DFT-r2SCAN gives tetragonal Co₂RuTa in No. 123 ([100] axis strained uniaxially by +1.2%) a wavenumber of the lowest-lying optical phonon at the Brillouin zone centre (negative if imaginary) of 143.5 cm^-1. DFT-HSE06 predicts that a two-dimensional structure of PbFI has a wavenumber of the lowest-lying optical phonon at the Brillouin zone centre (negative if imaginary) of 31.27 cm^-1. MACE-MPA-0 (machine-learned potential) gives trigonal CuBaSO₆ in No. 149 a wavenumber of the lowest-lying optical phonon at the Brillouin zone centre (negative if imaginary) of 82.03 cm^-1. EAM (force field) predicts that orthorhombic Cu₄Pd in No. 71 has a wavenumber of the lowest-lying optical phonon at the Brillouin zone centre (negative if imaginary) of 68.22 cm^-1. MACE-MPA-0 (machine-learned potential) gives TaNbN2 in P-3m1 a wavenumber of the lowest-lying optical phonon at the Brillouin zone centre (negative if imaginary) of 61.36 cm^-1. rVV10 predicts that monoclinic ordered In₀.₅Al₁.₅S₀.₅Te₂.₅ in No. 8 has a wavenumber of the lowest-lying optical phonon at the Brillouin zone centre (negative if imaginary) of 27.13 cm^-1. DFT-PBEsol gives tetragonal CaZrO₃ (calcium zirconium oxide) in No. 127 a wavenumber of the lowest-lying optical phonon at the Brillouin zone centre (negative if imaginary) of -117.2 cm^-1, a mean clamped-ion dielectric constant of 4.713, a strong-absorption edge at α = 10 × 10⁴ cm⁻¹ of 4.186 eV, an optical reflectance for 589 nm light of 15.21 %, an index of refraction at 589 nm of 2.279 and an absorption index k at 589 nm of 0.000. Experiment gives CaZrO3 (orthorhombic perovskite, Pnma) a refractive index of 2.06 (at 589 nm, greatest principal value). HISS gives tetragonal Ga₂CdSc₂ in No. 127 a wavenumber of the lowest-lying optical phonon at the Brillouin zone centre (negative if imaginary) of 55.49 cm^-1. DFT-PBEsol predicts that CsGaSe2 in C2/c has a wavenumber of the lowest-lying optical phonon at the Brillouin zone centre (negative if imaginary) of 26.52 cm^-1, a mean clamped-ion dielectric constant of 4.580 and an isotropically averaged refractive index n(λ → ∞) of 2.140. DFT-PBEsol predicts that orthorhombic NiLi₂Sr in No. 63 has a wavenumber of the lowest-lying optical phonon at the Brillouin zone centre (negative if imaginary) of 55.19 cm^-1. DFT-PBEsol gives monoclinic SnSi₄O₉ in No. 5 a wavenumber of the lowest-lying optical phonon at the Brillouin zone centre (negative if imaginary) of 72.57 cm^-1, a mean clamped-ion dielectric constant of 3.576 and an isotropically averaged refractive index n(λ → ∞) of 1.891. DFT-HSE06 gives Nb6WSi in Pm-3 a wavenumber of the lowest-lying optical phonon at the Brillouin zone centre (negative if imaginary) of 123.6 cm^-1. BEEF-vdW predicts that K2NaBi in P63/mmc has a wavenumber of the lowest-lying optical phonon at the Brillouin zone centre (negative if imaginary) of 36.16 cm^-1. DFT (LDA) gives tetragonal Al₂Mo in No. 139 a wavenumber of the lowest-lying optical phonon at the Brillouin zone centre (negative if imaginary) of 250.2 cm^-1. MACE-MPA-0 (machine-learned potential) gives orthorhombic GaNiF₅ in No. 71 a wavenumber of the lowest-lying optical phonon at the Brillouin zone centre (negative if imaginary) of -37.64 cm^-1. PET-MAD-S 1.6 (machine-learned potential) predicts that ScTa2In3 in Cmmm has a wavenumber of the lowest-lying optical phonon at the Brillouin zone centre (negative if imaginary) of 93.36 cm^-1. PET-OMat-S (machine-learned potential) predicts that PtAg3Au3In5 in P3m1 has a wavenumber of the lowest-lying optical phonon at the Brillouin zone centre (negative if imaginary) of -34.07 cm^-1. MACE-MPA-0 (machine-learned potential) predicts that tetragonal RuGe₂ in No. 123 has a wavenumber of the lowest-lying optical phonon at the Brillouin zone centre (negative if imaginary) of 119.7 cm^-1. DFT (LDA) predicts that NbAg2 in Immm has a wavenumber of the lowest-lying optical phonon at the Brillouin zone centre (negative if imaginary) of 96.88 cm^-1. vdW-DF2 predicts that tetragonal BaAl₂S₄ (barium aluminum sulfide) in No. 97 has a wavenumber of the lowest-lying optical phonon at the Brillouin zone centre (negative if imaginary) of 44.00 cm^-1. PET-OMat-S (machine-learned potential) predicts that cubic AlMo₃ in No. 225 has a wavenumber of the lowest-lying optical phonon at the Brillouin zone centre (negative if imaginary) of 161.8 cm^-1. PET-OMat-S (machine-learned potential) predicts that orthorhombic Ru₄Zr₂HfGe₂Si₂ in No. 71 has a wavenumber of the lowest-lying optical phonon at the Brillouin zone centre (negative if imaginary) of 74.23 cm^-1. PET-MAD-S 1.6+D3(BJ) (machine-learned potential) gives monoclinic C₂H₅F₆N₂As in No. 14 a wavenumber of the lowest-lying optical phonon at the Brillouin zone centre (negative if imaginary) of 34.04 cm^-1. MACE-MPA-0 (machine-learned potential) predicts that Ta6PtAl in Pm-3 has a wavenumber of the lowest-lying optical phonon at the Brillouin zone centre (negative if imaginary) of 72.24 cm^-1. DFT-PBEsol predicts that MgTiNi4 in F-43m has a wavenumber of the lowest-lying optical phonon at the Brillouin zone centre (negative if imaginary) of 92.58 cm^-1. PET-OMat-S (machine-learned potential) gives orthorhombic Pt₄RhFe in No. 38 a wavenumber of the lowest-lying optical phonon at the Brillouin zone centre (negative if imaginary) of 77.77 cm^-1. MACE-MPA-0 (machine-learned potential) predicts that CdGa2SiO6 in R3 has a wavenumber of the lowest-lying optical phonon at the Brillouin zone centre (negative if imaginary) of 49.13 cm^-1. PET-OMat-S (machine-learned potential) gives monoclinic Al₂Ru₂Ce₂C in No. 12 a wavenumber of the lowest-lying optical phonon at the Brillouin zone centre (negative if imaginary) of 86.50 cm^-1. EAM (force field) gives trigonal Cu₈Ag in No. 162 a wavenumber of the lowest-lying optical phonon at the Brillouin zone centre (negative if imaginary) of 56.76 cm^-1. DFT-PBEsol predicts that monoclinic CdLi₂GeS₃Se in No. 8 has a wavenumber of the lowest-lying optical phonon at the Brillouin zone centre (negative if imaginary) of 64.00 cm^-1, a mean clamped-ion dielectric constant of 5.551 and an isotropically averaged refractive index n(λ → ∞) of 2.356. GFN1-xTB (tight binding) gives hexagonal diamond elemental silicon in No. 194 a wavenumber of the lowest-lying optical phonon at the Brillouin zone centre (negative if imaginary) of 90.33 cm^-1. rVV10 predicts that C18H14O2S2 in P-1 (at 1 GPa) has a wavenumber of the lowest-lying optical phonon at the Brillouin zone centre (negative if imaginary) of 59.63 cm^-1.